DFT-r2SCAN predicts that an O atom (bonded to 2 In and 2 Zn; 3.21 Å from the defect) at an O vacancy with one H 4.6 Å away (charge -1; as H on metal; the missing O was bonded to 3 In and 1 Zn; the metals nearest to the vacant site are In at 1.7 Å, In at 2.3 Å, In at 2.5 Å, In at 2.5 Å and Zn at 3.5 Å) in amorphous InZnO_x (In/Zn = 1/1) (remark: such values missed their lab check; a learned potential made the glass; it may ionize in a larger cell; metals trap two of the electrons, and in HSE06 such forms are almost never as stable as charge +1; the sign means little, as η is near 1) has a ¹⁷O C_Q of 1.28 MHz and an asymmetry ηQ of the quadrupole coupling tensor of 0.97.
LAK on r²SCAN geometries predicts that an O atom (bonded to 2 Ga and 2 Zn at 1.90 to 2.32 Å) in amorphous In-Ga-Zn-O (In:Ga:Zn = 1:3:6) (defect-free, quenched sample 8) (remark: such values missed their lab check; a learned potential made the glass) has a ¹⁷O C_Q of -3.77 MHz.
DFT-r2SCAN gives an O atom (bonded to 4 Zn; 3.15 Å from the defect) at an O vacancy (charge 0; the missing O was bonded to 5 Zn; nearest metals Zn at 1.9 Å, Zn at 2.0 Å, Zn at 2.1 Å, Zn at 2.4 Å and Zn at 2.6 Å) in amorphous GaZnO_x (Ga/Zn = 1/5) (remark: such values missed their lab check; a learned potential made the glass) a ¹⁷O C_Q of -1.13 MHz and an asymmetry ηQ of the quadrupole coupling tensor of 0.75.
DFT-r2SCAN predicts that an O atom (bonded to 1 In and 3 Zn; 3.88 Å from the defect) at interstitial H (charge +1; as a hydroxyl; nearest metals Zn at 2.3 Å, In at 2.5 Å, In at 2.5 Å, In at 2.7 Å and In at 2.8 Å) in amorphous InZnO_x (In/Zn = 1/3) (remark: such values missed their lab check; a learned potential made the glass; the sign means little, as η is near 1) has a ¹⁷O C_Q of -2.21 MHz and an asymmetry ηQ of the quadrupole coupling tensor of 0.92.